DFT results

When BaSrIn4 (Imm2) is calculated with DFT (r2SCAN), the unscreened plasma energy of the conduction electrons is 2.36 eV, the minimum unscreened plasma energy over polarizations is 1.98 eV, the lowest plasmon frequency is 10.62 eV, the solar absorptance of an opaque sample is 42 %, the light transmittance τv of a 10 nm layer is 14 % and the width of the photon-energy range with hyperbolic dispersion is 0.00 eV.
When LaScMgIn (F-43m) is calculated with DFT (r2SCAN), the unscreened plasma energy of the conduction electrons is 2.51 eV, the lowest plasmon frequency is 11.61 eV, the plasmonic quality factor −ε1/ε2 at 633 nm is 0.07, the solar absorptance of an opaque sample is 44 %, the light transmittance τv of a 10 nm layer is 24 % and the mean ε2 over 800–2500 nm (interband only, no Drude term) is 30.
We ran DFT (r2SCAN) on Nb2VCo3 (P63/mmc) and found that its unscreened plasma energy of the conduction electrons is 2.82 eV, its lowest plasmon frequency is 9.70 eV, its solar absorptance of an opaque sample is 36 %, its light transmittance τv of a 10 nm layer is 12 % and its mean ε2 over 800–2500 nm (interband only, no Drude term) is 58.
When YbAl3 (Pm-3m) is calculated with DFT (r2SCAN), the unscreened plasma energy of the conduction electrons is 4.33 eV, the lowest plasmon frequency is 15.19 eV, the solar absorptance of an opaque sample is 37 %, the light transmittance τv of a 10 nm layer is 13 % and the mean ε2 over 800–2500 nm (interband only, no Drude term) is 44.
We ran DFT (r2SCAN) on Ta2Co2RuIrZn2 (P-4m2) and found that its unscreened plasma energy of the conduction electrons is 3.51 eV, its minimum unscreened plasma energy over polarizations is 3.19 eV, its lowest plasmon frequency is 16.25 eV, its solar absorptance of an opaque sample is 49 %, its light transmittance τv of a 10 nm layer is 20 % and its width of the photon-energy range with hyperbolic dispersion is 0.00 eV.
We ran DFT (r2SCAN) on MgIr4Al3 (P4/mmm) and found that its unscreened plasma energy of the conduction electrons is 6.02 eV, its minimum unscreened plasma energy over polarizations is 5.94 eV, its lowest plasmon frequency is 19.96 eV, its solar absorptance of an opaque sample is 45 %, its light transmittance τv of a 10 nm layer is 31 % and its width of the photon-energy range with hyperbolic dispersion is 0.00 eV.
When CuZnSe2 (R3m) is calculated with DFT (r2SCAN), the unscreened plasma energy of the conduction electrons is 3.63 eV, the minimum unscreened plasma energy over polarizations is 3.20 eV, the lowest plasmon frequency is 1.94 eV, the optical transparency window width ΔE above the plasmon is 1.57 eV, the solar absorptance of an opaque sample is 52 % and the light transmittance τv of a 10 nm layer is 92 %.
When Ca3In2 (C2/c) is calculated with DFT (r2SCAN), the unscreened plasma energy of the conduction electrons is 2.72 eV, the minimum unscreened plasma energy over polarizations is 2.44 eV, the lowest plasmon frequency is 10.66 eV, the plasmonic quality factor −ε1/ε2 at 633 nm is 0.64, the solar absorptance of an opaque sample is 39 % and the light transmittance τv of a 10 nm layer is 38 %.
We ran DFT (r2SCAN) on HfCuGa (P-6m2) and found that its unscreened plasma energy of the conduction electrons is 2.88 eV, its minimum unscreened plasma energy over polarizations is 2.05 eV, its lowest plasmon frequency is 14.27 eV, its plasmonic quality factor −ε1/ε2 at 633 nm is 0.08, its solar absorptance of an opaque sample is 47 % and its light transmittance τv of a 10 nm layer is 29 %.
When Zr4AlC2 (Cmcm) is calculated with DFT (r2SCAN), the unscreened plasma energy of the conduction electrons is 3.35 eV, the minimum unscreened plasma energy over polarizations is 2.54 eV, the lowest plasmon frequency is 17.77 eV, the solar absorptance of an opaque sample is 51 %, the light transmittance τv of a 10 nm layer is 30 % and the width of the photon-energy range with hyperbolic dispersion is 0.00 eV.
We ran DFT (r2SCAN) on ScZrAl4 (F-43m) and found that its unscreened plasma energy of the conduction electrons is 2.82 eV, its lowest plasmon frequency is 15.78 eV, its solar absorptance of an opaque sample is 41 %, its light transmittance τv of a 10 nm layer is 14 % and its mean ε2 over 800–2500 nm (interband only, no Drude term) is 32.
We ran DFT (r2SCAN) on ScMnRuSi2 (I-4m2) and found that its unscreened plasma energy of the conduction electrons is 3.78 eV, its minimum unscreened plasma energy over polarizations is 3.60 eV, its lowest plasmon frequency is 17.73 eV, its solar absorptance of an opaque sample is 46 %, its light transmittance τv of a 10 nm layer is 24 % and its width of the photon-energy range with hyperbolic dispersion is 0.00 eV.
We ran DFT (r2SCAN) on PtCuAu6 (P4/mmm) and found that its unscreened plasma energy of the conduction electrons is 6.72 eV, its minimum unscreened plasma energy over polarizations is 6.62 eV, its lowest plasmon frequency is 23.31 eV, its plasmonic quality factor −ε1/ε2 at 633 nm is 0.75, its solar absorptance of an opaque sample is 28 % and its light transmittance τv of a 10 nm layer is 35 %.
When BaCuZnSi2 (I-4m2) is calculated with DFT (r2SCAN), the unscreened plasma energy of the conduction electrons is 4.65 eV, the minimum unscreened plasma energy over polarizations is 4.34 eV, the lowest plasmon frequency is 12.73 eV, the solar absorptance of an opaque sample is 50 %, the light transmittance τv of a 10 nm layer is 29 % and the width of the photon-energy range with hyperbolic dispersion is 0.00 eV.
When Ta3Nb2W (Imma) is calculated with DFT (r2SCAN), the unscreened plasma energy of the conduction electrons is 7.29 eV, the minimum unscreened plasma energy over polarizations is 6.64 eV, the lowest plasmon frequency is 14.35 eV, the plasmonic quality factor −ε1/ε2 at 633 nm is 0.16, the solar absorptance of an opaque sample is 33 % and the light transmittance τv of a 10 nm layer is 29 %.
When LaCu5Ga7 (Imm2) is calculated with DFT (r2SCAN), the unscreened plasma energy of the conduction electrons is 4.99 eV, the minimum unscreened plasma energy over polarizations is 4.82 eV, the lowest plasmon frequency is 14.37 eV, the plasmonic quality factor −ε1/ε2 at 633 nm is 0.30, the solar absorptance of an opaque sample is 31 % and the light transmittance τv of a 10 nm layer is 13 %.